Calculated properties

| Formula | Symmetry | System | Functional | Remark | Result |
|---|---|---|---|---|---|
| excess Ti atom in non-crystalline Al<sub>3</sub>O<sub>3</sub>N | - | charge 0, mean over cells' lowest sites | DD-PBE0 on r²SCAN geometries | not checked against measurements; a learned potential made the glass | solution energy (against a free Ti atom) -2.47 eV |
| excess Ag atom in non-crystalline HfO<sub>2</sub> | - | charge +1, Fermi level at mid-gap, mean over cells' lowest sites | DD-PBE0 on r²SCAN geometries | not checked against measurements; a learned potential made the glass; the glass settled further in some cells | solution energy (against a free Ag atom) -1.13 eV |
| TiSi<sub>2</sub> | Cmcm | Cl interstitial, most stable site, Cl next to 4 Si and 3 Ti, host Si displaced off the lattice sites, Cl taken from HCl with release of H2 | DFT-r2SCAN | not checked against measurements | solution energy (without zero-point energy) 6.96 eV; solution energy (with zero-point energy) 6.98 eV |
| Al<sub>2</sub>Pt | Fm-3m | Y incorporated on the Pt sublattice | PBEsol on r²SCAN geometries | not checked against measurements | solution energy (against bulk Y and bulk Pt) 3.15 eV |
| ScAl | Pm-3m | Hf on Sc's site | RPBE on r²SCAN geometries | not checked against measurements | solution energy (against bulk Hf and bulk Sc) 0.47 eV |
| Ru2Al3 | I4/mmm | S trapped at a vacancy of Ru, S next to 4 Ru and 5 Al, one Al atom moved from its own site to a site of Ru, including the vacancy's formation, S taken from S2 gas, removed Ru referred to the pure element | RPBE on rescaled r²SCAN geometries | not checked against measurements | solution energy (without zero-point energy) 1.14 eV; solution energy (with zero-point energy from r2SCAN) 1.18 eV |
| V<sub>2</sub>N | P-31m | Au incorporated on the N sublattice, the lowest of the inequivalent sites, rich limits set by the pure elements or spontaneous vacancies, ignoring other compounds | DFT-r2SCAN | not checked against measurements | solution energy (V-rich, Au from bulk Au) 4.80 eV; solution energy (N-rich, Au from bulk Au) 8.08 eV |
| excess Mg atom in non-crystalline Si<sub>4</sub>O<sub>5</sub>N<sub>2</sub> | - | charge +1, Fermi level at mid-gap, mean over cells' lowest sites | DFT-r2SCAN | not checked against measurements; a learned potential made the glass | solution energy (against bulk Mg) 0.13 eV; solution energy (against a free Mg atom) -1.57 eV |
| excess Bi atom in non-crystalline La<sub>2</sub>O<sub>3</sub> | - | charge +2, Fermi level at mid-gap, mean over cells' lowest sites | PBEsol on r²SCAN geometries | not checked against measurements; a learned potential made the glass; an electronic state is unsure; the glass settled further in some cells; this method may prefer other sites | solution energy (against bulk Bi) 0.30 eV; solution energy (against a free Bi atom) -2.60 eV |
| excess Pt atom in non-crystalline Zr<sub>41</sub>Si<sub>11</sub>N<sub>48</sub> | - | relaxed from the largest voids, mean over sites | DFT-r2SCAN | not checked against measurements; a learned potential made the glass | solution energy (against bulk Pt) -0.69 eV |
| TiSi | Pnma | Li incorporated on the Si sublattice, rich limits set by the pure elements or spontaneous vacancies, ignoring other compounds | DFT-r2SCAN | not checked against measurements | solution energy (Ti-rich, Li from bulk Li) 0.58 eV; solution energy (Si-rich, Li from bulk Li) 2.19 eV |
| AlRu | Pm-3m | bound Br–vacancy pair, with the vacancy on the Ru site,, Br next to 8 Al and 6 Ru, including the vacancy's formation, Br taken from Br2 gas, removed Ru referred to the pure element | RPBE on rescaled r²SCAN geometries | not checked against measurements | solution energy (without zero-point energy) 3.65 eV; solution energy (with zero-point energy from r2SCAN) 3.65 eV |
| Ta<sub>4</sub>N<sub>5</sub> | I4/m | In incorporated on the Ta sublattice | DFT-r2SCAN | not checked against measurements | solution energy (against bulk In and bulk Ta) 4.25 eV |
| single Rh interstitial in amorphous sp² BN | - | charge 0, mean over cells' lowest sites | PBEsol on r²SCAN geometries | not checked against measurements; the glass is a bond-switching model; the guest binds to a flaw of the glass in some cells; the glass settled further in some cells | solution energy (against bulk Rh) 1.52 eV; solution energy (against a free Rh atom) -5.15 eV |
| ZrB2 | P6/mmm | Ag on B's site, rich limits set by the pure elements or spontaneous vacancies, ignoring other compounds | PBEsol on r²SCAN geometries | not checked against measurements; may not be converged with the cell's size | solution energy (Zr-rich, Ag from bulk Ag) 3.83 eV; solution energy (B-rich, Ag from bulk Ag) 5.46 eV |
| AlTiN<sub>2</sub> | I4<sub>1</sub>/amd | bound He–vacancy pair, with the vacancy on the N site,, He next to 2 Ti and 1 Al and 3 N, including the vacancy's formation, He taken from He gas, removed N referred to the pure element | PBEsol on rescaled r²SCAN geometries | not checked against measurements | solution energy (without zero-point energy) 7.33 eV; solution energy (with zero-point energy from r2SCAN) 7.46 eV |
| TaC | Fm-3m | Cd incorporated on the Ta sublattice, rich limits set by the pure elements or spontaneous vacancies, ignoring other compounds | optB86b-vdW on r²SCAN geometries | not checked against measurements | solution energy (Ta-rich, Cd from bulk Cd) 4.51 eV; solution energy (C-rich, Cd from bulk Cd) 3.92 eV |
| NbB<sub>2</sub> | P6/mmm | Li incorporated on the Nb sublattice | optB86b-vdW on r²SCAN geometries | not checked against measurements | solution energy (against bulk Li and bulk Nb) 0.25 eV |
| excess Bi atom in non-crystalline Ru<sub>70</sub>Ta<sub>30</sub> | - | relaxed from the largest voids, mean over sites | DFT-r2SCAN | not checked against measurements; a learned potential made the glass | solution energy (against bulk Bi) 1.78 eV; solution energy at the easiest hop's saddle (against bulk Bi) 3.44 eV |
| an extra Mo atom in amorphous La2Si2O7 | - | charge +4, Fermi level at mid-gap, mean over cells' lowest sites | r²SCAN+rVV10 on r²SCAN geometries | not checked against measurements; a learned potential made the glass | solution energy (against bulk Mo) -0.02 eV; solution energy (against a free Mo atom) -6.00 eV |
| RhSi | Pnma | Cl interstitial, most stable site, Cl taken from Cl2 gas | r²SCAN+rVV10 on rescaled r²SCAN geometries | not checked against measurements | solution energy (without zero-point energy) 4.88 eV; solution energy (with zero-point energy from r2SCAN) 4.91 eV |
| Nb | Im-3m | Ag interstitial | DFT-r2SCAN | not checked against measurements | solution energy (against bulk Ag) 4.10 eV |
| Ta4N3 | I4/mmm | La on Ta's site, vacancy-ordered rock-salt structure, the lowest of the inequivalent sites | PBEsol on r²SCAN geometries | not checked against measurements | solution energy (against bulk La and bulk Ta) 1.60 eV |
| NbC | Fm-3m | F trapped at a vacancy of Nb, F next to 5 Nb and 7 C, host C displaced off the lattice sites, including the vacancy's formation, F taken from HF with release of H2, removed Nb referred to the pure element | RPBE on rescaled r²SCAN geometries | not checked against measurements; the defect's cell may have distorted, which slightly raises its energy | solution energy (without zero-point energy) 5.23 eV; solution energy (with zero-point energy from r2SCAN) 5.17 eV |
| NiSi2 | Fm-3m | Zn on Ni's site | PBEsol on r²SCAN geometries | not checked against measurements | solution energy (against bulk Zn and bulk Ni) 3.15 eV |
| IrO<sub>2</sub> | P4<sub>2</sub>/mnm | bound B–vacancy pair, with the vacancy on the O site,, B next to 3 O, host Ir displaced off the lattice sites, including the vacancy's formation, B taken from α-rhombohedral B, removed O referred to the pure element | PBEsol on rescaled r²SCAN geometries | not checked against measurements | solution energy (without zero-point energy) 2.57 eV |
| an extra Ir atom in amorphous La2O3 | - | charge +1, Fermi level at mid-gap, mean over cells' lowest sites | PBEsol on r²SCAN geometries | not checked against measurements; a learned potential made the glass; the glass settled further in some cells | solution energy (against bulk Ir) 1.70 eV; solution energy (against a free Ir atom) -6.68 eV |
| WSi<sub>2</sub> | I4/mmm | bound He–vacancy pair, with the vacancy on the W site,, He next to 10 Si and 4 W, including the vacancy's formation, He taken from He gas, removed W referred to the pure element | RPBE on rescaled r²SCAN geometries | not checked against measurements; vacancy energies converge slowly with the cell's size in this crystal | solution energy (without zero-point energy) 4.29 eV; solution energy (with zero-point energy from r2SCAN) 4.40 eV |
| an extra Mo atom in borophosphosilicate glass with three B and two P to 14 Si | - | charge 0, mean over cells' lowest sites | PBEsol on r²SCAN geometries | not checked against measurements; the glass is a bond-switching model | solution energy (against bulk Mo) 2.98 eV; solution energy (against a free Mo atom) -4.14 eV |
| Ti<sub>3</sub>SiC<sub>2</sub> | P6<sub>3</sub>/mmc | Pd interstitial | RPBE on r²SCAN geometries | not checked against measurements | solution energy (against bulk Pd) 0.48 eV |
| Mo<sub>3</sub>Si | Pm-3n | vanadium incorporated on the Mo sublattice | DFT-r2SCAN | not checked against measurements | solution energy (against bulk V and bulk Mo) -0.58 eV |